DFT results

* trigonal HfV3In2C2 (space group P3m1): r2SCAN near-Fermi-level density of states (DOS, window half-width ≈ 0.2 eV) 0.644 states/eV per atom
* V2GaC MAX phase, +0.5% uniaxial deformation along [1-100]: r2SCAN+rVV10 near-Fermi-level density of states (DOS, window half-width ≈ 0.2 eV) 0.560 states/eV per atom, elastic strain energy 0.271 meV/atom, uniaxial normal stress (compression negative) 1.498 GPa
* fluorite-type AuAl2, +4.5% shear deformation between [001] and [110]: AM05 near-Fermi-level density of states (DOS, window half-width ≈ 0.2 eV) 0.302 states/eV per atom, mean Fermi velocity ⟨vF⟩ 10.62 10⁵ m/s
* Zr3S2Se2Te2 (space group P3m1), on the lattice of Mo3S2Se2Te2: rev-vdW-DF2 near-Fermi-level density of states (DOS, window half-width ≈ 0.2 eV) 0.663 states/eV per atom
* VC (space group P-6m2): PBEsol near-Fermi-level density of states (DOS, window half-width ≈ 0.2 eV) 0.853 states/eV per atom, mean Fermi velocity ⟨vF⟩ 2.606 10⁵ m/s, near-EF spin polarization -12.76 %, G_Hill 149.7 GPa, E_Hill 383.6 GPa, second-order elastic constant C11 474.8 GPa [experiment: VC (Fm-3m): shear modulus = 163 GPa (polycrystal, 298 K), Young's modulus = 422 GPa]
* tetragonal FeCo2Pd (space group P4/mmm), using the FeCo2Ni cell parameters: r2SCAN-L near-Fermi-level density of states (DOS, window half-width ≈ 0.2 eV) 0.738 states/eV per atom, mean Fermi velocity ⟨vF⟩ 3.917 10⁵ m/s, near-EF spin polarization -61.16 %, highest spin magnetic moment among all atomic sites 2.706 Bohr magnetons
* tetragonal V5WRu4 (space group P4/mmm): r2SCAN near-Fermi-level density of states (DOS, window half-width ≈ 0.2 eV) 1.166 states/eV per atom, G_Hill 107.4 GPa, E_Hill 284.4 GPa, second-order elastic constant C11 417.6 GPa, second-order elastic constant C12 194.4 GPa, second-order elastic constant C13 195.5 GPa
* rhombohedral VSe2 (space group R3m): LDA near-Fermi-level density of states (DOS, window half-width ≈ 0.2 eV) 0.750 states/eV per atom, near-EF spin polarization -19.45 %, highest spin magnetic moment among all atomic sites 0.772 Bohr magnetons
* ZrRhPdPt (space group Pmmm): OFR2 near-Fermi-level density of states (DOS, window half-width ≈ 0.2 eV) 0.747 states/eV per atom, mean Fermi velocity ⟨vF⟩ 3.374 10⁵ m/s
* Pd6AuCu (space group P4/mmm), -2.4% uniaxial strain along [001]: PBEsol (remark: doubtful) near-Fermi-level density of states (DOS, window half-width ≈ 0.2 eV) 1.033 states/eV per atom
* rhombohedral Ti2CoCuAl4 (space group R-3m): MS0 near-Fermi-level density of states (DOS, window half-width ≈ 0.2 eV) 0.717 states/eV per atom
* rhombohedral ordered In0.25Ga0.75As0.75Sb0.25 (space group R3m): r2SCAN near-Fermi-level density of states (DOS, window half-width ≈ 0.2 eV) 0.056 states/eV per atom
* orthorhombic Sc3SiS2 (space group Immm), +1% (001) biaxial strain, out-of-plane dimension fixed: HSE06 near-Fermi-level density of states (DOS, window half-width ≈ 0.2 eV) 0.238 states/eV per atom, elastic strain energy 2.613 meV/atom, mean in-plane stress σ∥ (positive = tensile) 2.243 GPa
* tetragonal BeAu2GeO4 (space group I-4): PBEsol near-Fermi-level density of states (DOS, window half-width ≈ 0.2 eV) 0.441 states/eV per atom
* In5P2Sb3 (space group Immm), +3.38% shear strain between [100] and [001]: optB88-vdW near-Fermi-level density of states (DOS, window half-width ≈ 0.2 eV) 0.554 states/eV per atom
* hexagonal CrAl2 (space group P6/mmm): LDA (VWN) near-Fermi-level density of states (DOS, window half-width ≈ 0.2 eV) 0.731 states/eV per atom
* rhombohedral Hf3TaC2N2 (space group R-3m): BLYP near-Fermi-level density of states (DOS, window half-width ≈ 0.2 eV) 0.278 states/eV per atom
* hexagonal PtNi3Si2 (space group P-6m2): TM near-Fermi-level density of states (DOS, window half-width ≈ 0.2 eV) 0.553 states/eV per atom
* Zr3W2 (space group I4/mmm), -0.8% uniaxial strain along [001]: HSE03 near-Fermi-level density of states (DOS, window half-width ≈ 0.2 eV) 1.080 states/eV per atom, elastic strain energy 0.512 meV/atom, uniaxial normal stress (compression negative) -0.701 GPa
* Nb2C (space group P-3m1): r2SCAN+D3(BJ)-ATM near-Fermi-level density of states (DOS, window half-width ≈ 0.2 eV) 0.337 states/eV per atom
* tetragonal ScRuSn5 (space group P4/mmm): rMS-RPBEl near-Fermi-level density of states (DOS, window half-width ≈ 0.2 eV) 0.489 states/eV per atom
* trigonal LiYbAg2Sb2 (space group P-3m1), +1.5% isotropic strain within the (0001) plane: PBEsol (remark: doubtful: the average over energy may be far from the value at the Fermi level itself, and can even change the other way) near-Fermi-level density of states (DOS, window half-width ≈ 0.2 eV) 1.046 states/eV per atom
* Cr3RuAl4 (space group P4/mmm): PBEsol near-Fermi-level density of states (DOS, window half-width ≈ 0.2 eV) 0.621 states/eV per atom, near-EF spin polarization -17.18 %, highest spin magnetic moment among all atomic sites 2.507 Bohr magnetons
* orthorhombic TaNbFe (space group Fmmm): HSE06 near-Fermi-level density of states (DOS, window half-width ≈ 0.2 eV) 0.585 states/eV per atom